{"formula": "SrO-terminated tetragonal SrTiO₃(001), initially clean, with 7.4 HBr nm⁻² adsorbed", "case": "simulation cell with a 1.21 nm² cross-section parallel to the surface", "xc": "r²SCAN+rVV10", "remark": "a rebuilt layer, which a real surface needn't reach", "N_broken (back bonds, per cell)": 18}
{"formula": "the aqueous cleavage of the Si-Br bond of SiH2(SiH3)-Br (a cluster model of silicon after a halogen's etch) by HF", "case": "3 further explicit waters, etchant at 1 mol/L, associative path", "xc": "ωB97M-V/C-PCM//B3LYP-D4", "remark": "this method missed its lab check; no saddle was found, so a constrained structure stands in for it", "relative free energy of TS2 at 25 °C (Si-Br cleavage, separated reactants taken as zero) [kJ mol⁻¹]": 6.9}
{"formula": "gas-phase oxidative addition Ru(cod)(CO)2 + H2O → RuH(cod)(OH)(CO)2", "case": "cod: 1,5-cyclooctadiene", "xc": "transition-state theory with Eckart tunneling on ωB97M-V//ωB97X-D3(BJ)", "remark": "this method missed its lab check on rates; may be far slower at low pressure", "log₁₀[k∞(100 °C)/(cm³ molec⁻¹ s⁻¹)]": -24.0, "log₁₀[k∞(200 °C)/(cm³ molec⁻¹ s⁻¹)]": -22.0, "log₁₀[k∞(300 °C)/(cm³ molec⁻¹ s⁻¹)]": -20.6, "log₁₀[k∞(400 °C)/(cm³ molec⁻¹ s⁻¹)]": -19.6}
{"formula": "the aqueous oxidation of the Si-Ge bond of SiH2F-GeH3 (a cluster model of SiGe) by HO2⁻", "case": "3 further explicit waters, etchant at 1 mol/L, multistep oxidation", "xc": "ωB97M-V/C-PCM//B3LYP-D4", "remark": "this method missed its lab check; the change with temperature is unreliable; ωB97M-V's barriers for Ge and SiGe are far above those from measured etch rates", "log10(k_Eyring/s⁻¹) per bond at 80 °C with 1 mol/L etchant": 7.3}